Calculated properties

calcite-type aluminum orthoborate, +3% biaxial strain in the (0001) plane by PBEsol -> ε_zz (z normal to the (0001) plane) -1.591 %
Mg1 O4 Zn3 in P3m1, -1.2% biaxial strain in the (0001) plane by PBE -> ε_zz (z normal to the (0001) plane) 1.140 %
Ca1 In2 in P63/mmc, -1.2% biaxial strain in the (0001) plane by r²SCAN -> ε_zz (z normal to the (0001) plane) 0.580 %
sodium metaphosphate in R-3c, +1.5% biaxial strain in the (0001) plane by r²SCAN -> ε_zz (z normal to the (0001) plane) -1.164 %
Si2 Ta1 Ti1 in R-3m, +1% biaxial strain in the (0001) plane by PBE -> ε_zz (z normal to the (0001) plane) -1.521 %
bismuth monotelluride in R-3m, -0.5% biaxial strain in the (0001) plane by PBE -> ε_zz (z normal to the (0001) plane) 0.816 %
HfTi4Se10 in P-3m1, +1.2% biaxial strain in the (0001) plane by PBE+D3(BJ) -> ε_zz (z normal to the (0001) plane) -0.570 %
magnesium germanium nitride in P3m1, +1% biaxial strain in the (0001) plane by PBEsol -> ε_zz (z normal to the (0001) plane) -0.488 %
In1 Te3 V1 in P3m1, +1% biaxial strain in the (0001) plane by PBE+D3(BJ) -> ε_zz (z normal to the (0001) plane) -0.665 %
Bi1 Li2 Nb1 O6 in R3, -1% biaxial strain in the (0001) plane by PBEsol -> ε_zz (z normal to the (0001) plane) 0.013 %
In4 S1 Se1 Te2 in P3m1, -1.5% biaxial strain in the (0001) plane by PBE+D3(BJ) -> ε_zz (z normal to the (0001) plane) 1.231 %
antimony trisulfide in R-3m, -1.5% biaxial strain in the (0001) plane by PBE+D3(BJ) (remark: doubtful) -> ε_zz (z normal to the (0001) plane) 1.681 %
C1 Hf1 N2 Ti2 in P3m1, +1% biaxial strain in the (0001) plane by PBE -> ε_zz (z normal to the (0001) plane) -0.631 %
Ba1 La1 O6 Ru1 Sr1 in R3, -4.5% biaxial strain in the (0001) plane by PBE -> ε_zz (z normal to the (0001) plane) 9.511 %
hexagonal diamond silicon, +1.5% biaxial strain in the (0001) plane by PBEsol -> ε_zz (z normal to the (0001) plane) -0.515 %
N6 Nb3 Ti2 V1 in P3m1, +2% biaxial strain in the (0001) plane by PBEsol -> ε_zz (z normal to the (0001) plane) -2.063 %
silver aluminate in P63/mmc, +4.5% biaxial strain in the (0001) plane by PBEsol -> ε_zz (z normal to the (0001) plane) -1.353 %
Ti2PBr in P-6m2, +2% biaxial strain in the (0001) plane by PBE -> ε_zz (z normal to the (0001) plane) -1.100 %
Sc2Ge2Te5 in P-3m1, +1% biaxial strain in the (0001) plane by rev-vdW-DF2 -> ε_zz (z normal to the (0001) plane) -0.713 %
C2 Si1 Ta1 in P63mc, +0.75% biaxial strain in the (0001) plane by PBEsol -> ε_zz (z normal to the (0001) plane) -0.393 %
Al2 Co2 Cu3 in R3m, -1% biaxial strain in the (0001) plane by PBEsol -> ε_zz (z normal to the (0001) plane) 0.583 %
Co1 Ni4 Si10 in R-3m, +2.4% biaxial strain in the (0001) plane by LDA -> ε_zz (z normal to the (0001) plane) -1.400 %
Mo1 S4 Ta1 in P-6m2, +1.2% biaxial strain in the (0001) plane by PBE+D3(BJ) -> ε_zz (z normal to the (0001) plane) -0.261 %
Al1 As3 B1 Ga1 in P3m1, +0.8% biaxial strain in the (0001) plane by PBE -> ε_zz (z normal to the (0001) plane) -0.315 %
Li2 Nb1 O6 Ta1 in R-3, -4.5% biaxial strain in the (0001) plane by PBEsol -> ε_zz (z normal to the (0001) plane) 3.373 %
C1 Ge2 Si2 in R3m, -2% biaxial strain in the (0001) plane by PBEsol -> ε_zz (z normal to the (0001) plane) 1.162 %
anti-CdCl2-type Cs2O in R-3m, +1% biaxial strain in the (0001) plane by PBEsol -> ε_zz (z normal to the (0001) plane) -0.622 %
trigonal selenium, +2% biaxial strain in the (0001) plane by PBE+D3(BJ) -> ε_zz (z normal to the (0001) plane) -1.015 %
InGa3Te2Se2 in P3m1, -1.5% biaxial strain in the (0001) plane by PBE+D3(BJ) -> ε_zz (z normal to the (0001) plane) 1.264 %
Cd2 Ge1 O6 Sn1 in R3, +1% biaxial strain in the (0001) plane by PBE -> ε_zz (z normal to the (0001) plane) -0.996 %
Al2 In1 N3 in P3m1, -4.5% biaxial strain in the (0001) plane by PBEsol -> ε_zz (z normal to the (0001) plane) 2.114 %
Ge3Si3N8 in R3, -1.2% biaxial strain in the (0001) plane by PBE -> ε_zz (z normal to the (0001) plane) 0.597 %